With PBE, we obtain for a (110)-oriented B2 MnV surface (slab thickness = 10.2 Å) (remark: doubtful) a mean distance to the nearest neighbour of 2.441 Å, a distance between the film's outermost nuclei of 8.125 Å and a shortest distance between two atoms of 2.372 Å. With PBEsol, we obtain for a (010)-oriented Nb2HfCN2 surface (Imm2) (slab thickness = 4.4 Å) a mean distance to the nearest neighbour of 2.157 Å, a distance between the film's outermost nuclei of 2.559 Å and a shortest distance between two atoms of 2.105 Å. Calculations on the (11-20) surface of CsCd4As3 (R-3m) (6.7 Å film) with r2SCAN yield a mean distance to the nearest neighbour of 2.784 Å, a distance between the film's outermost nuclei of 5.463 Å and a shortest distance between two atoms of 2.585 Å. Calculations on a (100)-oriented ZrNa4CO6 surface (C2) (slab thickness = 9.3 Å) with PBE yield a mean distance to the nearest neighbour of 1.825 Å, a distance between the film's outermost nuclei of 7.697 Å and a shortest distance between two atoms of 1.291 Å. Calculations on an ultrathin sheet of CdI2-type HfSe2 (5 ML) with PBE+D3(BJ) yield a mean distance to the nearest neighbour of 2.671 Å, a height between the outermost atoms of 27.48 Å and a mean spacing of the layers of 6.076 Å. With PBEsol, we obtain for a (100)-oriented NiCoHfSi2 surface (I-4m2) (slab thickness = 7.4 Å) a mean distance to the nearest neighbour of 2.297 Å, a distance between the film's outermost nuclei of 5.942 Å and a shortest distance between two atoms of 2.180 Å. With PBEsol, we obtain for a (100)-oriented CuLaOTe surface (P4/nmm) (slab thickness = 10.3 Å) a mean distance to the nearest neighbour of 2.415 Å, a distance between the film's outermost nuclei of 8.692 Å and a shortest distance between two atoms of 2.215 Å. With PBE, we obtain for a (100)-oriented Al5P3As2 surface (Imm2) (slab thickness = 7.9 Å) a mean distance to the nearest neighbour of 2.372 Å, a distance between the film's outermost nuclei of 6.583 Å and a shortest distance between two atoms of 2.337 Å. With LDA, we obtain for the (10-10) surface of TiMoN2 (P-3m1) (9.7 Å film) a mean distance to the nearest neighbour of 2.066 Å, a distance between the film's outermost nuclei of 8.533 Å and a shortest distance between two atoms of 1.961 Å. With PBE, we obtain for the (10-10) surface of Zr2CN (R-3m) (4.7 Å film) a mean distance to the nearest neighbour of 2.117 Å, a distance between the film's outermost nuclei of 4.719 Å and a shortest distance between two atoms of 2.013 Å. Calculations on a (11-20)-oriented AgMo2KC2 surface (P-6m2) (slab thickness = 9.3 Å) with PBEsol yield a mean distance to the nearest neighbour of 2.205 Å, a distance between the film's outermost nuclei of 9.405 Å and a shortest distance between two atoms of 1.881 Å. With r2SCAN, we obtain for a (11-20)-oriented SnGe4SeTe4 surface (R3m) (slab thickness = 8.4 Å) a mean distance to the nearest neighbour of 2.732 Å, a distance between the film's outermost nuclei of 6.435 Å and a shortest distance between two atoms of 2.649 Å. With PBE, we obtain for a (11-20)-oriented Na6SbBi surface (P-6m2) (slab thickness = 13.6 Å) a mean distance to the nearest neighbour of 3.116 Å, a distance between the film's outermost nuclei of 11.08 Å and a shortest distance between two atoms of 2.990 Å. Calculations on a (110)-oriented zinc blende AlN surface (slab thickness = 7.7 Å) with PBEsol yield a mean distance to the nearest neighbour of 1.843 Å, a distance between the film's outermost nuclei of 6.175 Å and a shortest distance between two atoms of 1.787 Å. Calculations on an ultrathin sheet of ScSbSeTe2 (R3m) (2 ML) with PBE+D3(BJ) yield a mean distance to the nearest neighbour of 2.843 Å, a height between the outermost atoms of 16.79 Å and a mean spacing of the layers of 9.869 Å. Calculations on an ultrathin sheet of FeMnP2Te6 (R3) (1L) with rVV10 yield a mean distance to the nearest neighbour of 2.542 Å, a height between the outermost atoms of 3.187 Å and a lattice constant a of 6.850 Å.